First-principles data

When ordered PtSi<sub>0.25</sub>Ge<sub>0.75</sub> (Pm) (+3% biaxial strain parallel to (100)) is calculated with DFT-PBEsol, the N(E) within ~0.2 eV of E<sub>F</sub> is 0.324 states/eV per atom, the strain energy per atom is 17.76 meV atom⁻¹ and the average in-plane stress (tensile positive) is 5.844 GPa.
When TiMoC (P3m1) (ε_[0001] = +1%, uniaxial) is calculated with TPSS, the N(E) within ~0.2 eV of E<sub>F</sub> is 0.532 states/eV per atom and the average v<sub>F</sub> is 1.981 10⁵ m/s.
We ran DFT-PBE on rock-salt ZrC (Fm-3m) (at 15 GPa) and found that its N(E) within ~0.2 eV of E<sub>F</sub> is 0.147 states/eV per atom.
We ran DFT-PBEsol on CoCu (P-6m2) (+1.5% biaxial strain in the (10-10) plane) and found that its N(E) within ~0.2 eV of E<sub>F</sub> is 1.023 states/eV per atom, its average v<sub>F</sub> is 3.143 10⁵ m/s, its spin polarisation in the vicinity of the Fermi level is -65.66 %, its highest spin moment of any atom is 1.591 μ_B, its strain energy per atom is 4.121 meV atom⁻¹ and its average in-plane stress (tensile positive) is 4.535 GPa.
When LuFeAl<sub>2</sub>O<sub>6</sub> (P4/mmm) (at 2.5 GPa) is calculated with DFT-PBE, the N(E) within ~0.2 eV of E<sub>F</sub> is 0.197 states/eV per atom, the spin polarisation in the vicinity of the Fermi level is -69.37 % and the highest spin moment of any atom is 3.786 μ_B.
We ran DFT-PBEsol on SnPF (P-6m2) and found that its N(E) within ~0.2 eV of E<sub>F</sub> is 0.321 states/eV per atom and its average v<sub>F</sub> is 7.866 10⁵ m/s.
When Li<sub>2</sub>RhIn (F-43m) is calculated with DFT-PBEsol, the N(E) within ~0.2 eV of E<sub>F</sub> is 0.354 states/eV per atom, the average v<sub>F</sub> is 7.599 10⁵ m/s, the Drude plasma energy ħω_p averaged over directions is 6.127 eV and the direction-averaged ρλ is 10.52 10⁻¹⁶ Ω m².
We ran r2SCAN+rVV10 on TiReSe<sub>3</sub>Te (P3m1) (at 6 GPa) and found that its N(E) within ~0.2 eV of E<sub>F</sub> is 0.619 states/eV per atom.
When LiAu<sub>2</sub>Sb<sub>2</sub> (I4/mmm) (at 2 GPa) is calculated with DFT-r2SCAN (remark: doubtful: it relaxed to a cell whose proportions differ from the given one's by over 8%), the N(E) within ~0.2 eV of E<sub>F</sub> is 0.227 states/eV per atom.
When Heusler MnCo2Si (Fm-3m) (at 7.5 GPa) is calculated with DFT-PBE, the N(E) within ~0.2 eV of E<sub>F</sub> is 0.306 states/eV per atom, the average v<sub>F</sub> is 5.101 10⁵ m/s, the spin polarisation in the vicinity of the Fermi level is 99.66 % and the highest spin moment of any atom is 2.870 μ_B. In the lab, MnCo2Si (Heusler, Fm-3m) at ambient pressure shows an ordered moment of 3.57 μB (for Mn).
When MoN (P6<sub>3</sub>mc) is calculated with r2SCAN+rVV10, the N(E) within ~0.2 eV of E<sub>F</sub> is 0.677 states/eV per atom and the average v<sub>F</sub> is 3.963 10⁵ m/s.
We ran DFT-PBE on Ti<sub>2</sub>CAl (R-3m) (at 2 GPa) and found that its N(E) within ~0.2 eV of E<sub>F</sub> is 0.367 states/eV per atom and its average v<sub>F</sub> is 3.794 10⁵ m/s.
When Au<sub>4</sub>CuIn<sub>2</sub>Sn (Pmm2) is calculated with DFT-PBEsol, the N(E) within ~0.2 eV of E<sub>F</sub> is 0.337 states/eV per atom.
We ran WC on HfNi<sub>4</sub>Sn (F-43m) and found that its N(E) within ~0.2 eV of E<sub>F</sub> is 0.833 states/eV per atom.
When body-centered cubic Ag is calculated with WC (remark: doubtful), the N(E) within ~0.2 eV of E<sub>F</sub> is 0.283 states/eV per atom.
We ran DFT-r2SCAN on VCo<sub>3</sub>GeSi<sub>3</sub> (R3) and found that its N(E) within ~0.2 eV of E<sub>F</sub> is 0.876 states/eV per atom.
We ran PBE+SOC on TiRu<sub>2</sub>Al (P4/mmm) (ε_[001] = +1%, uniaxial) and found that its N(E) within ~0.2 eV of E<sub>F</sub> is 0.611 states/eV per atom and its average v<sub>F</sub> is 3.825 10⁵ m/s.
When La<sub>3</sub>Mg (Pm-3m) is calculated with DFT-r2SCAN (remark: doubtful), the N(E) within ~0.2 eV of E<sub>F</sub> is 1.115 states/eV per atom and the average v<sub>F</sub> is 3.659 10⁵ m/s.
We ran DFT-PBEsol on Ti<sub>4</sub>NbN<sub>5</sub> (R-3m) (ε_[0001] = -0.8%, uniaxial) and found that its N(E) within ~0.2 eV of E<sub>F</sub> is 0.431 states/eV per atom, its strain energy per atom is 0.733 meV atom⁻¹ and its uniaxial tensile stress (negative in compression) is -2.890 GPa.
We ran LDA (VWN) on Nb<sub>3</sub>Mo (Fm-3m) and found that its N(E) within ~0.2 eV of E<sub>F</sub> is 1.083 states/eV per atom and its average v<sub>F</sub> is 5.735 10⁵ m/s.
When NiCdPb<sub>8</sub> (C222) is calculated with DFT-PBEsol, the N(E) within ~0.2 eV of E<sub>F</sub> is 0.530 states/eV per atom.
We ran DFT-PBE on CaY<sub>6</sub>Au (P-6m2) and found that its N(E) within ~0.2 eV of E<sub>F</sub> is 1.886 states/eV per atom.
When CrB-type CuZr (ε_[001] = +3%, uniaxial) is calculated with DFT-PBE, the N(E) within ~0.2 eV of E<sub>F</sub> is 1.002 states/eV per atom and the average v<sub>F</sub> is 2.273 10⁵ m/s.
We ran DFT-PBEsol on PtPdSi (P3m1) (+4.5% shear deformation between [1-100] and [0001]) and found that its N(E) within ~0.2 eV of E<sub>F</sub> is 0.281 states/eV per atom.